{"compound": "Ga4Al2AsSb5", "space_group": "C2", "system": "+1% biaxial strain in the (001) plane", "method": "DFT-PBEsol", "CBM effective mass [m0]": 0.03}
{"compound": "Nb3Ta2W3", "space_group": "Immm", "method": "PET-MAD-S 1.6 (machine-learned potential)", "compression modulus [GPa]": 154}
{"compound": "paramelaconite (Cu4O3)", "system": "uniaxial strain ε = +0.75% along [100]", "method": "DFT-r2SCAN", "c lattice constant [angstrom]": 9.812, "mass per unit volume [g/cm^3]": 6.030, "mean nearest-neighbour distance [angstrom]": 1.860, "minimum first-shell distance around Cu [angstrom]": 1.826, "distance from Cu to its farthest first-shell neighbor [angstrom]": 1.985, "average transverse strain [%]": -0.185, "measured": "unstrained Cu4O3 (paramelaconite, tetragonal, I41/amd): a = 5.84, c = 9.93 Å, density 6.04 g/cm³"}
{"compound": "Co-Al compound CoAl2", "space_group": "I4/mmm", "method": "MACE-MPA-0 (machine-learned potential)", "Hill-averaged shear modulus G_H [GPa]": 60.86, "Young's modulus (Voigt–Reuss–Hill average) [GPa]": 161.5, "elastic modulus C11 [GPa]": 179.6, "elastic modulus C12 [GPa]": 153.2, "elastic modulus C13 [GPa]": 128.2, "elastic modulus C33 [GPa]": 223.8}
{"compound": "Sr2Ca2MgCdP4", "space_group": "Cm", "system": "+2% uniaxial strain along [100], other dimensions held", "method": "DFT-HSE06", "computed min. direct gap [eV]": 2.015}
{"compound": "PSF3", "space_group": "Pmn21", "system": "at 8 GPa", "method": "r²SCAN+D3(BJ)", "cell volume per atom [A^3/atom]": 13.3}
{"compound": "Sc-Ir-Rh-Pb compound Sc3IrRhPb", "space_group": "P4mm", "method": "PBEsol+DMFT", "highest long-lived on-site d-electron moment in the paramagnetic (PM) phase [μB]": 0.049, "largest instantaneous d-shell magnetic moment [μB]": 1.182, "quasiparticle mass renormalisation": 1.016}
{"compound": "scandium silver chromium oxide (ScAgCr2O8)", "space_group": "I-4m2", "system": "8 GPa", "method": "DFT-r2SCAN", "cell volume per atom [A^3/atom]": 11.7}
{"compound": "Hf3Ti3CoSeS", "space_group": "P-6", "system": "+1.6% equibiaxial strain in (0001)", "method": "HISS+SOC", "DOS near E_F (about ±0.2 eV) [states/eV per atom]": 0.384}
{"compound": "tellurium(IV) oxide (TeO2)", "space_group": "C2/c", "system": "shear strain of +3% between the [100] and [010] directions", "method": "r²SCAN+D3(BJ)", "directionally averaged hole effective mass (harmonic mean) [m0]": 0.985, "strain energy [meV/atom]": 0.789, "shear stress [GPa]": 0.536}
{"compound": "C4H6O2Te2", "space_group": "P-1", "method": "PET-OMAD-S+D3(BJ) (machine-learned potential)", "remark": "without LO-TO splitting", "ω_max(Γ) [cm-1]": 3062}
{"compound": "W2VSe4Te2", "space_group": "P3m1", "system": "biaxially strained by -3% in the (0001) plane, cell otherwise fixed", "method": "r²SCAN+D3(BJ)", "magnetization M [μB/atom]": 0.11}
{"compound": "Lu2SbTe", "space_group": "Fd-3m", "method": "DFT-r2SCAN", "remark": "doubtful: it includes the strain energy of another functional's geometry", "formation energy [eV atom⁻¹]": -1.28}
{"compound": "Mn-Fe-Co-Pd compound MnFe4Co2Pd", "space_group": "P42/mmc", "method": "DFT-PBEsol", "formation energy [eV atom⁻¹]": 0.12}
{"compound": "CsKMoOF5", "space_group": "Imm2", "system": "+2% biaxial strain in the (010) plane", "method": "BEEF-vdW", "magnetization M [μB/atom]": 0.11}
{"compound": "Sc2IrNi2Pt", "space_group": "C2/c", "system": "+2.25% shear strain between [001] and [010]", "method": "HISS", "computed electronic band gap [eV]": 0.00}
{"compound": "La2Mn3ZnGe4", "space_group": "P-4m2", "method": "DFT-r2SCAN", "computed electronic band gap [eV]": 0.00}
{"compound": "GaAl6NP6", "space_group": "Cm", "method": "MACE-MPA-0 (machine-learned potential)", "remark": "without LO-TO splitting", "ω_max(Γ) [cm-1]": 573}
{"compound": "Mn-Co-Pd-Pt compound MnCo2Pd4Pt", "space_group": "Fmm2", "method": "PBEsol+DMFT", "highest long-lived on-site d-electron moment in the paramagnetic (PM) phase [μB]": 4.091, "largest instantaneous d-shell magnetic moment [μB]": 4.173}
{"compound": "Mg-Gd-Li compound Mg2GdLi", "space_group": "I4/mmm", "method": "DFT-HSE06", "computed electronic band gap [eV]": 0.00}
{"compound": "GaAl4BP6", "space_group": "Cm", "system": "uniaxial strain ε = +2% along [010]", "method": "DFT-r2SCAN", "distance from P to its farthest first-shell neighbor [angstrom]": 2.428, "average transverse strain [%]": -0.417}
{"compound": "Bi3SbSeTe5", "space_group": "R3m", "method": "rev-vdW-DF2", "remark": "doubtful: the gap is so narrow that the bands may be inverted", "CBM effective mass [m0]": 0.09}
{"compound": "Ti-Cu-Al compound TiCu2Al", "space_group": "P4/mmm", "method": "HSE12", "DOS near E_F (about ±0.2 eV) [states/eV per atom]": 0.350, "spin polarization P close to the Fermi level [%]": 3.25, "largest on-site spin moment [μB]": 0.880}
{"compound": "urea (CH4N2O)", "space_group": "P-421m", "system": "at 4 GPa", "method": "r²SCAN+D3(BJ)", "lowest ω_opt(Γ) (< 0 if imaginary) [cm-1]": -29.60}
{"compound": "Nb8CuNi3Al12", "space_group": "R-3m", "method": "vdW-DF-cx", "remark": "doubtful: it includes the strain energy of another functional's geometry", "formation energy [eV atom⁻¹]": -0.45}
{"compound": "Rb4IrS4", "space_group": "C2/m", "system": "on the lattice of Cs4IrS4", "method": "DFT-r2SCAN", "Hill-averaged shear modulus G_H [GPa]": 5.65, "Young's modulus (Voigt–Reuss–Hill average) [GPa]": 14.26, "largest on-site spin moment [μB]": 1.414, "ν_H": 0.261, "aggregate compressional wave velocity V_P [km/s]": 2.270, "S-wave velocity of the polycrystalline material [km/s]": 1.290}
{"compound": "carbon bisulfide (CS2)", "space_group": "Pnma", "method": "PET-MAD-S 1.6+D3(BJ) (machine-learned potential)", "cell volume per atom [A^3/atom]": 25.4}
{"compound": "Ti4SnSiC2", "space_group": "P-6m2", "system": "+0.5% uniaxial strain along [11-20]", "method": "DFT-PBEsol", "cell volume per atom [A^3/atom]": 13.6}
{"compound": "CsNaO2", "space_group": "C2/c", "method": "DFT-HSE06", "computed min. direct gap [eV]": 3.400, "directionally averaged hole effective mass (harmonic mean) [m0]": 2.660}
{"compound": "manganese gallium silicide (Mn2Ga2Si)", "space_group": "P-3m1", "system": "biaxially strained by -3% in the (0001) plane, cell otherwise fixed", "method": "MGGAC", "DOS near E_F (about ±0.2 eV) [states/eV per atom]": 0.410, "spin polarization P close to the Fermi level [%]": -17.91, "largest on-site spin moment [μB]": 2.358}
{"compound": "lead titanium selenide (PbTiSe3)", "space_group": "Amm2", "method": "TASK", "CBM effective mass [m0]": 0.83}
{"compound": "cobalt aluminum silicide (Co2AlSi2)", "space_group": "P-3m1", "method": "DFT-PBEsol", "elastic modulus C33 [GPa]": 430.8, "elastic modulus C44 [GPa]": 85.78, "ν_H": 0.266, "aggregate compressional wave velocity V_P [km/s]": 7.774, "S-wave velocity of the polycrystalline material [km/s]": 4.386, "Debye temperature from elastic constants [K]": 633.9}